First-principles data

| Compound | Case | Method | Remark | Result |
|---|---|---|---|---|
| Si dangling bond bonded to two O atoms and one Si atom near the interface between SiO$_2$ and Si(110) | 1.4 Å into the a-SiO$_2$ from interface 1 | DFT-HSE06 | one site in one model; one charge is only metastable; this method missed its lab check | energy of the 0/-1 charge transition level above the valence-band maximum of silicon 1.54 eV |
| AlMe3 adsorbed on Si0.5Ge0.5(100)-(2×1), with one H on each dimer atom | molecularly adsorbed at 0.82 per nm² | HSE06-D3//r²SCAN+rVV10 | not checked against measurements; one random arrangement of the alloy; counts from the monomer, though the vapour can be largely dimers; at best metastable, as a reacted form is lower in r2SCAN+rVV10 | E$_{slab}$+ads − E$_{slab}$ − E$_{ads}$,free -0.68 eV |
| non-crystalline In–Ga–Zn oxide with [In]:[Ga]:[Zn] = 5:1:3 | O atom (bonded to 2 In and 2 Zn at 1.93 to 2.26 Å), non-defective cell, melt-quench realization 4 | DFT-r2SCAN | such values missed their lab check; a learned potential made the glass | ¹⁷O quadrupole coupling C_Q (eQV_zz/h) -1.93 MHz; electric field gradient asymmetry parameter 0.76 |
| cleavage of the Si–O bond by H$_3$PO$_4$ in water for the Si(OSiH$_3$)$_2$F-OSiH$_3$ cluster model of SiO$_2$ | microsolvated by 3 extra waters, 1 mol/L etchant, associative route | LC-ωPBE-D3(BJ)/SMD//B3LYP-D4 | this method missed its lab check | free energy of activation ΔG$_{act}$ (25 °C, max. rise from reactants or any prior minimum) 56.7 kJ mol⁻¹; lg(k/s⁻¹) per bond from Eyring theory at 25 °C and c(etchant) = 1 mol/L 2.9 |